Within DFT (r2SCAN), LaCu2Zn2 (I4/mmm) is found to have a free-carrier plasma energy without interband screening of 5.74 eV, a smallest eigenvalue of the unscreened plasma frequency tensor of 5.22 eV, an energy of the lowest-lying plasmon of 12.03 eV, a negative of the ratio of the real to the imaginary part of the permittivity at 633 nm of 1.1, an absorptance averaged over the solar spectrum in the opaque limit of 27 % and a luminous transmittance of a 10 nm thick film of 36 %. Co6Al5Si (Cmmm, orthorhombic) was studied in DFT (r2SCAN), where its density of states at the Fermi energy equals 0.23 per eV per atom. Within DFT (r2SCAN), Sr2RhZn3 (Pmm2, orthorhombic) is found to have a hyperbolic bandwidth of 0.00 eV and an avg. Im ε_inter for λ from 800 to 2500 nm of 31. Within DFT (r2SCAN), Zr2Ti (Pnma) is found to have a calculated bandgap energy of 0.00 eV. ZrNbAl6 (P4/mmm) was studied in DFT (r2SCAN), where its single-crystal elastic constant C11 equals 233 GPa, its single-crystal elastic constant C12 equals 96.6 GPa, its single-crystal elastic constant C13 equals 46.5 GPa, its single-crystal elastic constant C33 equals 254 GPa, its single-crystal elastic constant C44 equals 109 GPa and its single-crystal elastic constant C66 equals 145 GPa. Ti2WFe (P4/mmm, tetragonal) was studied in DFT (r2SCAN), where its imaginary dielectric function ε_2 (interband only) at 3 eV equals 19 and its imaginary dielectric function ε_2 (interband only) at 5 eV equals 13. Within DFT (r2SCAN), Fr2AgBiF6 (Fm-3m, cubic) is found to have a r2SCAN band gap before spin-orbit correction of 3.26 eV. Sr2Ir3AgGa4 (P-4m2) was studied in DFT (r2SCAN), where its imaginary dielectric function ε_2 (interband only) at 3 eV equals 9.0 and its imaginary dielectric function ε_2 (interband only) at 5 eV equals 4.2. Within DFT (r2SCAN), Ca4PdSn8 (Pmm2, orthorhombic) is found to have a mean atomic volume of 26.9 Å³/atom. HfTa3Cr8 (P3m1) was studied in DFT (r2SCAN), where its calculated E_g (with SOC) equals 0.00 eV. Within DFT (r2SCAN), WPt3Zn2 (P4/mmm, tetragonal) is found to have a number of electrons in occupied 5d states per W atom of 4.9, a barycentre of the filled part of the W 5d band referenced to the Fermi energy of -3.36 eV, a number of electrons in occupied 5d states per Pt atom of 9.1, a barycentre of the filled part of the Pt 5d band referenced to the Fermi energy of -3.98 eV, a number of electrons in occupied 3d states per Zn atom of 10 and a barycentre of the filled part of the Zn 3d band referenced to the Fermi energy of -7.56 eV. Within DFT (r2SCAN), SrZn2In2 (I4/mmm, tetragonal) is found to have a 400–700 nm absorption cross section per volume of a sphere in water in the small-particle limit of 14 μm²/μm³ and a 700–1350 nm absorption cross section per volume of a sphere in water in the small-particle limit of 6.9 μm²/μm³.